First-principles data

## Cs$_{2}$U$_{2}$O$_{16}$S$_{3}$ in P$\bar{4}$2$_{1}$m
r2SCAN results
in-plane (ab) hole effective mass: 14 m_0

## SrCuH$_{3}$ (strontium copper hydride) in Cmc2$_{1}$
r2SCAN results
per-atom electron population of the occupied Cu(3d) states: 9.8
centre of gravity of the occupied Cu 3d states with respect to the top of the valence band: -2.70 eV
per-atom electron population of the occupied H(1s) states: 1.5
centre of gravity of the occupied H 1s states with respect to the top of the valence band: -4.21 eV

## intermetallic Pd$_{5}$AlSn in P4/mmm
r2SCAN results
average interband ε₂ between 800 and 2500 nm: 34

## NpOsSi (neptunium osmium silicide) in Pnma
r2SCAN results
Np 6d projected DOS at the Fermi level (states/eV per Np atom): 0.30
Np 5f projected DOS at the Fermi level (states/eV per Np atom): 0.97
Os 5d projected DOS at the Fermi level (states/eV per Os atom): 0.37
Si 3p projected DOS at the Fermi level (states/eV per Si atom): 0.16

## intermetallic Sr$_{2}$Pt$_{3}$Au$_{4}$ in Fmmm
r2SCAN results
remark: elastically unstable
crystal density: 14.2 g/cm3

## Rb3PaNp3S8 in R-3m
r2SCAN+rVV10 results
magnetic moment: 0.87 μB per atom

## intermetallic SrPdAuZn in R3m
r2SCAN results
unscreened free-carrier plasma energy ħω_p: 5.02 eV
minimum unscreened plasma energy over polarizations: 2.74 eV
lowest bulk plasmon energy: 6.89 eV
plasmonic FOM (−Re ε/Im ε) at 633 nm: 1.5
solar-weighted absorptance of an optically thick sample: 34 %
VLT (10 nm film): 52 %

## NiTa4Te4 in Pbam
r2SCAN+rVV10 results
D(E$_{F}$): 0.74 per eV per atom